Calculated properties

crystal	symmetry	system	theory	remark	result	experimental value
Ca2SnGe	No. 38	(010) slab, 9.3-Å-thick slab	DFT-r2SCAN	-	mean distance to the nearest neighbour 2.896 Å; distance between the film's outermost nuclei 7.358 Å; shortest distance between two atoms 2.664 Å	-
Al5PAs3Sb	No. 44	(010) slab, 8.2-Å-thick slab	DFT-PBEsol	-	electron affinity 4.2 eV	-
GeSb2SeTe3	-	neutral missing Te atom (next to 3 Ge and 3 Sb) in a sheet, 28-atom host supercell	WC	doubtful	ionization energy 5.0 eV	-
NaCl-type LuBi	-	(001) slab, 12.3-Å-thick slab	DFT-r2SCAN	-	work function 4.1 eV	-
alpha-CsCl	-	(110) slab, 5.7-Å-thick slab	DFT-PBEsol	-	mean distance to the nearest neighbour 3.416 Å; distance between the film's outermost nuclei 2.777 Å; shortest distance between two atoms 3.416 Å	-
Ti2NiSn	No. 40	(100) slab, 6.8-Å-thick slab	PW91	-	work function 3.8 eV	-
Cs2ClBr	No. 123	neutral missing Cl atom, (001)-oriented, in-plane biaxial strain of +1.2%, supercell size 32 atoms	DFT-PBE	-	net spin moment of the cell 1 μB; largest spin moment on one atom 0.137 μB	-
Mg2Sb3	No. 164	(11-20) slab, 9.6-Å-thick slab	PBE+D3(BJ)	doubtful: it includes the strain energy of another functional's geometry	surface energy 0.6 J/m2	-
Ti3N2	No. 167	-	WC	-	density of states within about 0.2 eV of the Fermi level 0.426 states/eV per atom	-
hexagonal WSi2	No. 181	(0001) slab, 11.1-Å-thick slab	DFT-PBEsol	-	work function 4.4 eV	WSi2 (I4/mmm): work function 4.7 eV (approximate mid-value of reported values)
Th3Ge2	P4/mbm	(101) surface, 3.6 Å film	PET-OMat-S (machine-learned potential)	-	surface energy 1.4 J/m2	-
GeSSe	P3m1	sheet, 1 layer	MACE-MPA-0+D3(BJ) (machine-learned potential)	-	formation energy -0.2 eV/atom	-
3C-SiC	F-43m	-	DFT-PBE	-	lattice constant a 4.386 Å; density 3.155 g/cm³; mean distance to the nearest neighbour 1.899 Å; shortest distance between two atoms other than H 1.899 Å	a = 4.36 Å (β, cubic, 300 K), density 3.2 g/cm³ (cubic, 298 K)
CoNiAl2	Pmma	(100) surface, 8.1 Å film	DFT-PBEsol	-	calculated band gap 0.0 eV	-
Nb3Sb	No. 223	neutral missing Nb atom, 32-atom host supercell	DFT-r2SCAN	-	mean outward shift of the defect site's first shell of neighbours 0.005 Å; largest shift of a host atom 0.049 Å	-
FeNiB2	No. 26	(010) slab, 11.7-Å-thick slab	DFT-PBE	doubtful: it includes the strain energy of another functional's geometry	surface energy 2.7 J/m2	-
AgCu2Sn2	No. 12	(100) slab, 11.6-Å-thick slab	DFT-PBEsol	-	mean distance to the nearest neighbour 2.676 Å; distance between the film's outermost nuclei 10.56 Å; shortest distance between two atoms 2.595 Å	-
Ni3Zn2Al	No. 123	-	DFT-PBE	without LO-TO splitting	highest zone-center phonon frequency 322 cm-1	-
β-Si3N4	No. 176	-	DFT-PBE	-	lattice constant a 7.661 Å; lattice constant c 2.925 Å; density 3.134 g/cm³; mean distance to the nearest neighbour 1.744 Å; shortest distance between two atoms 1.742 Å	a = 7.608, c = 2.91 Å (β), density 3200 kg/m³ (β)
Al2In2GaP3As2	Pm	-	MS2	doubtful: it includes the strain energy of another functional's geometry	formation energy -0.4 eV/atom	-
Mo2Se3Te	No. 156	substitutional Sb impurity at the Mo site (next to 3 Se and 3 Te), 1 of 8 replaced	PBE+D3(BJ)	-	lattice constant a 3.365 Å; lattice constant c 13.14 Å; mean distance from the doped site to its 6 nearest neighbours 2.855 Å; change in volume per atom 3.275 %	-
IrPd2NiGe2	P-4m2	(001) surface, 12.7 Å film	DFT-PBEsol	-	work function 4.8 eV	-
AlB2N3	No. 38	-	DFT (LDA)	doubtful: the cell and its end members may not have kept one structure	energy of mixing from BN and AlN in the P-6m2 structure 135.6 meV/atom	-
CuAuIn2	No. 65	-	SevenNet-0 (machine-learned potential)	-	volume 22 Å³/atom	-
YAuZn4	No. 191	(11-20) slab, 8.8-Å-thick slab	DFT-PBE	-	mean distance to the nearest neighbour 2.700 Å; distance between the film's outermost nuclei 6.854 Å; shortest distance between two atoms 2.533 Å	-
NiAl	No. 59	(001) slab, 15.3-Å-thick slab	DFT-r2SCAN	-	density of states within about 0.2 eV of the Fermi level 0.546 states/eV per atom	-
W3Pd2GeSi3	No. 42	-	PET-MAD-S 1.6 (machine-learned potential)	doubtful: it relaxed to a cell whose proportions differ from the given one's by over 8%	volume 14 Å³/atom	-
La3Pb7	No. 65	-	DFT-r2SCAN	-	formation energy -0.6 eV/atom	-
In5AlN6	No. 156	-	DFT-r2SCAN	-	calculated widest gap near the Fermi level 0.382 eV; calculated gap between filled and empty levels 0.382 eV	-
wurtzite H4NF	-	(10-10) slab, 3.8-Å-thick slab	HSEsol	-	calculated smallest direct gap 7.417 eV	-
YScCl6	No. 146	two-dimensional structure, 2 ML	PBE+D3(BJ)	-	cleavage energy 0.2 J/m2	-
KY2AgO4	C2/m	(010) surface, 8.6 Å film	DFT-PBEsol	-	ionization energy 4.3 eV	-